First-principles data

formula  system  theory  remark  electron affinity (EA) [eV]
NiPO3  2D slab  WC  not the ground state  6.36